DD-PBE0 on HSE06 geometries gives a pair made of Sc substituting for Al and S substituting for N in wurtzite aluminium nitride (charge 0, spin 1/2, about Cs symmetry, nucleus: Al with 3 N at 1.85 to 1.87 Å and 1 S at 2.19 Å, 3.71 Å from the atom with the most spin, mean of 2 alike) a ²⁷Al nuclear quadrupole coupling constant (NQCC) of 10.5 MHz and an integrated spin magnetization in the atom's Voronoi volume of 0.009 electrons.